hydrolysis of the Si–C bond in SiF3-CH2CH2SiH3 (a cluster model of SiC or SiCO) by water in aqueous solution, 3 further explicit waters, in pure water, an alternative to the lowest path found, associative path by PBE0-D3(BJ)/SMD//B3LYP-D4 (remark: this method missed its lab check) -> ΔG‡ at 25 °C (maximum rise in G from the reactants or any prior minimum) 143.9 kJ/mol
H2PO4⁻-mediated Al–O bond scission in the Al2O3 model cluster Al(OH)2(H2O)-OAl(OH)2(H2O) in water, 3 further explicit waters, etchant at 1 mol/L, a path on which the metal first binds the new group by ωB97M-V/SMD//B3LYP-D4 (remark: this method missed its lab check; the metal has fewer neighbors than in many solids, so may react far more easily than its film; the metal may hold too few waters; ωB97M-V's barriers on metals are below measured ones; forms with a further bridge, which can be much lower, were left out) -> ΔG‡ at 25 °C (maximum rise in G from the reactants or any prior minimum) 39.2 kJ/mol, log10 of the reaction rate per bond in 1/s from the Eyring equation at 25 °C with 1 M etchant 5.9
Al–N bond cleavage in [Al(OH)3–NH2]⁻ (a cluster model of AlN in alkaline solution) by aqueous OH⁻, 3 further explicit waters, etchant at 1 mol/L, hydrolysis by LC-ωPBE-D3(BJ)/SMD//B3LYP-D4 (remark: this method missed its lab check; continuum solvation is poor at so high a charge; the metal has fewer neighbors than in many solids, so may react far more easily than its film; the metal may hold too few waters; ωB97M-V's barriers on metals are below measured ones) -> ΔG‡ at 25 °C (maximum rise in G from the reactants or any prior minimum) 9.0 kJ/mol, log10 of the reaction rate per bond in 1/s from the Eyring equation at 25 °C with 1 M etchant 11.2
tin-oxo resist model compound Sn(CH3)(OH)2-OSn(OH)2CH3 undergoing Sn–O cleavage by NH3 in aqueous medium, 3 further explicit waters, etchant at 1 mol/L, a path on which the metal first binds the new group by LC-ωPBE-D3(BJ)/SMD//B3LYP-D4 (remark: this method missed its lab check; the metal has fewer neighbors than in many solids, so may react far more easily than its film; the metal may hold too few waters; ωB97M-V's barriers on metals are below measured ones; forms with a further bridge, which can be much lower, were left out) -> ΔG‡ at 25 °C (maximum rise in G from the reactants or any prior minimum) 26.5 kJ/mol, log10 of the reaction rate per bond in 1/s from the Eyring equation at 25 °C with 1 M etchant 8.2
cleavage of the Si–Si bond in the Si cluster model SiH(SiH3)2-SiH3 by aqueous H2F3⁻, 3 further explicit waters, etchant at 1 mol/L, an alternative to the lowest path found, direct path with no adduct by ωB97M-V/C-PCM//B3LYP-D4 (remark: this method missed its lab check) -> ΔG‡ at 25 °C (maximum rise in G from the reactants or any prior minimum) 123.6 kJ/mol
aqueous-phase reaction of H2O with SiH2(SiH3)-SiH3 (Si cluster model) that breaks the Si-Si bond, 3 further explicit waters, in pure water, direct path with no adduct by LC-ωPBE-D3(BJ)/SMD//B3LYP-D4 (remark: this method missed its lab check) -> ΔG‡ at 25 °C (maximum rise in G from the reactants or any prior minimum) 140.4 kJ/mol, base-10 logarithm of the per-bond Eyring rate (s⁻¹) in neat water at 25 °C -11.8
the aqueous cleavage of the B-F bond of [BF3-F]⁻ by acid hydrolysis with H3O⁺, 3 further explicit waters, etchant at 1 mol/L, direct path with no adduct by ωB97M-V/C-PCM//B3LYP-D4 (remark: this method missed its lab check) -> ΔG‡ at 25 °C (maximum rise in G from the reactants or any prior minimum) 107.2 kJ/mol, log10 of the reaction rate per bond in 1/s from the Eyring equation at 25 °C with 1 M etchant -6.0
aqueous cleavage of the Si-H bond of Si(SiH3)(NH2)(OH)-H (a cluster model of silicon with nitrogen) by HF, 3 further explicit waters, etchant at 1 mol/L, associative path by ωB97M-V/C-PCM//B3LYP-D4 (remark: this method missed its lab check; probably overstates the barrier, as another protonated group would leave first) -> Gibbs free energy barrier at 25 °C (largest rise from the reactants or any preceding minimum, including off-path minima) 105.7 kJ/mol, log10 of the reaction rate per bond in 1/s from the Eyring equation at 25 °C with 1 M etchant -5.7